DFT results

According to PBE, KTP-type RbTiO5P has an elastic constant C33 of 144 GPa, an elastic constant C44 of 50.2 GPa and an elastic constant C66 of 42.5 GPa.